Computed values

Crystal & Case & Theory & Remark & Reaction energy of the ligand's uptake [eV] \\
\hline
(100) facet of AgCl & reaction Ag* + Cl* + H(Me2amd)(g) → Ag(Me2amd)* + HCl(g) (Me2amd = N,N'-dimethylacetamidinate) at a top Ag atom (originally bonded to 4 Cl), 1.81 nm² cell & HSE06-D3(BJ)//r2SCAN+rVV10 & not checked against measurements; the whole slab distorted, so it may not be the real surface & 0.71 \\
β-ZrF4(100) with one extra ZrF4 unit & reaction Zr* + F* + SiI4(g) → ZrI* + SiFI3(g) at the added Zr atom (originally bonded to 6 F), 1.54 nm² cell & r2SCAN+rVV10 & not checked against measurements & -0.18 \\
clean (01-12) surface of Cr2O3 & reaction Cr* + CH3COOH(g) → Cr(CH3COO)* + H* (on O) at a top Cr atom (originally bonded to 5 O), 1.32 nm² cell & ωB97M-V//r2SCAN+rVV10 & not checked against measurements & -2.86 \\
(0001)-oriented β-Si3N4 with a mixed surface termination of F (6.0 per nm²) and NH (6.0 per nm²) & reaction Si* + F* + C2H6(g) → Si(C2H5)* + HF(g) at a top Si atom (originally bonded to 3 N and 1 F), 1.50 nm² cell & rev-vdW-DF2//r2SCAN+rVV10 & not checked against measurements & 1.62 \\
F-terminated bixbyite Y2O3(111) (3.1 F nm⁻²) & reaction Y* + CO(g) → Y(CO)* at a top Y atom (originally bonded to 3 O and 3 F), 1.94 nm² cell & rev-vdW-DF2//r2SCAN+rVV10 & not checked against measurements; a state may be metastable & -0.16 \\
(110) face of alpha-PdCl2 & reaction Pd* + Cl* + C2H6(g) → Pd(C2H5)* + HCl(g) at a top Pd atom (originally bonded to 4 Cl), 1.55 nm² cell & RPBE//r2SCAN+rVV10 & not checked against measurements & 1.88 \\
β-ZrF4(100) with one extra ZrF4 unit & reaction ZrI2* + F* + SiI4(g) → ZrI3* + SiFI3(g) at the added Zr atom (originally bonded to 6 F), 1.54 nm² cell & rev-vdW-DF2//r2SCAN+rVV10 & not checked against measurements & -0.08 \\
bare anatase TiO2(101) & reaction Ti(CH3COO)* + CH3COOH(g) → Ti(CH3COO)2* + H* (on O) at a top Ti atom (originally bonded to 5 O), 1.55 nm² cell & RPBE//r2SCAN+rVV10 & not checked against measurements; a state may be metastable & 0.13 \\
glassy HfOF2 & reaction Hf* + TMEDA(g) → Hf(TMEDA)* (TMEDA = tetramethylethylenediamine) at a top Hf atom (originally bonded to 6 F), 1.39 nm² cell & HSE06-D3(BJ)//r2SCAN+rVV10 & not checked against measurements; one site of one small amorphous model & -2.01 \\
fluorinated bixbyite In2O3(111), with 3.4 F per nm² & reaction In(NH2)* + F* + NH3(g) → In(NH2)2* + HF(g) at a top In atom (originally bonded to 3 O and 3 F), 1.78 nm² cell & RPBE//r2SCAN+rVV10 & not checked against measurements & 0.86 \\
(001) facet of CuCl2 & reaction Cu* + dmpe(g) → Cu(dmpe)* (dmpe = 1,2-bis(dimethylphosphino)ethane) at a top Cu atom (originally bonded to 4 Cl), 1.67 nm² cell & HSE06-D3(BJ)//r2SCAN+rVV10 & not checked against measurements; a lower magnetic state may exist; a state may be metastable; its electronic state is in doubt & -1.60 \\
(001) facet of SnF4 & reaction Sn(HCOO)2* + F* + HCOOH(g) → Sn(HCOO)3* + HF(g) at a top Sn atom (originally bonded to 6 F), 1.65 nm² cell & rev-vdW-DF2//r2SCAN+rVV10 & not checked against measurements & 0.14 \\
fluorinated monoclinic HfO2(-111), with 18.3 F per nm² & reaction Hf(C2H5)* + F* + C2H6(g) → Hf(C2H5)2* + HF(g) at a top Hf atom (originally bonded to 6 F; already out on the surface, 6.3 Å from its lattice site), in a rebuilt form of the surface, 1.31 nm² cell & ωB97M-V//r2SCAN+rVV10 & not checked against measurements; the surface has many rebuilt forms, and lower ones may exist; the surface is metastable, as it has a lower form & 2.41 \\
ZnF2(110) with a single extra ZnF2 formula unit & reaction Zn* + F* + H(Me2amd)(g) → Zn(Me2amd)* + HF(g) (Me2amd = N,N'-dimethylacetamidinate) at the added Zn atom (originally bonded to 5 F), 1.65 nm² cell & HSE06-D3(BJ)//r2SCAN+rVV10 & not checked against measurements & -0.48 \\
(10-14) facet of FeCl2 & reaction Fe* + NH3(g) → Fe(NH3)* at a top Fe atom (originally bonded to 5 Cl), 1.50 nm² cell & RPBE//r2SCAN+rVV10 & not checked against measurements; its electronic state is in doubt & -0.59 \\
(110) facet of CuCl & reaction Cu* + SMe2(g) → Cu(SMe2)* at a top Cu atom (originally bonded to 3 Cl), 1.60 nm² cell & RPBE//r2SCAN+rVV10 & not checked against measurements; the whole slab distorted, so it may not be the real surface & -0.28 \\
bare amorphous Al2O3 & reaction AlCl3* + NH3(g) → AlCl3(NH3)* at a top Al atom (originally bonded to 3 O), 1.11 nm² cell & ωB97M-V//r2SCAN+rVV10 & not checked against measurements; a state may be metastable; one patch of a glass that a learned potential made & -0.88 \\
β-PbF2(111) surface & reaction Pb(CH3)* + F* + CH4(g) → Pb(CH3)2* + HF(g) at a top Pb atom (originally bonded to 7 F), 1.35 nm² cell & HSE06-D3(BJ)//r2SCAN+rVV10 & not checked against measurements; may include a rearrangement of the surface & 1.88 \\
clean (111) surface of CuO & reaction Cu(Me2amd)* + H(Me2amd)(g) → Cu(Me2amd)2* + H* (on O) (Me2amd = N,N'-dimethylacetamidinate) at a top Cu atom (originally bonded to 3 O), 1.39 nm² cell & rev-vdW-DF2//r2SCAN+rVV10 & not checked against measurements; a state may be metastable; crowded by its periodic images; its electronic state is in doubt; r2SCAN+rVV10 distorts this crystal's cell & -0.49 \\
5-coordinated surface site of GaF3 (01-12) & reaction Ga* + F* + SiBr4(g) → GaBr* + SiFBr3(g) at a top Ga atom (originally bonded to 5 F), 2.01 nm² cell & rev-vdW-DF2//r2SCAN+rVV10 & not checked against measurements; a state may be metastable & -0.74 \\